Computed values

DFT (r2SCAN) predicts that tetragonal PtPdSi2 (space group P4mm) (uniaxial strain ∥ [100]: +1%) has a density of states within about 0.2 eV of the Fermi level of 0.181 states/eV per atom, a mean Fermi velocity of 7.634 10⁵ m/s, an energy relative to the unstrained cell of 0.535 meV/atom and a uniaxial stress, positive in tension of 1.078 GPa. r2SCAN+D3(BJ) predicts that 1T-TiSe2 has a lattice constant a of 3.537 Å, a lattice constant c of 6.028 Å, a density of 5.232 g/cm³, a mean distance to the nearest neighbour of 2.546 Å, a shortest distance from Se to its first shell of neighbours of 2.546 Å and a longest distance from Se to its first shell of neighbours of 2.546 Å. Experimentally, TiSe2 (P-3m1) has a = 3.541, c = 5.986 Å (CdI2 type) and a density of 5.26 g/cm³ (hexagonal). r2SCAN+D3(BJ) gives orthorhombic GaSCl (space group Amm2) (under biaxial strain of +1.5% in the (001) plane) a volume of 26.5 Å³/atom. r2SCAN+D3(BJ) gives monoclinic C5FeO5 (space group C2/c) (at 1.5 GPa) a longest distance from C to its first shell of neighbours of 1.145 Å and a change in volume of -9.606 %. hybrid DFT (HSE06) predicts that orthorhombic VMgO3 (space group Cmcm) (under biaxial strain of +1.6% in the (100) plane) has a longest distance from O to its first shell of neighbours of 2.063 Å and a strain normal to the (100) plane of -0.729 %. hybrid DFT (HSE06) gives orthorhombic PbCd2O4 (space group Pbam) a theoretical smallest direct gap of 1.230 eV. DFT (LDA) gives MgMnRu4Ga2 (space group P4/mmm) (at 7.5 GPa) a volume of 12.7 Å³/atom. DFT-PBEsol gives tetragonal Mg3Au4Mn (space group I4/mmm) (under biaxial strain of +0.75% in the (001) plane) a density of states within about 0.2 eV of the Fermi level of 0.344 states/eV per atom, a spin polarisation near the Fermi level of -14.26 %, a largest spin moment on one atom of 3.820 μB, an energy relative to the unstrained cell of 0.663 meV/atom and a mean in-plane stress, positive in tension of 0.780 GPa.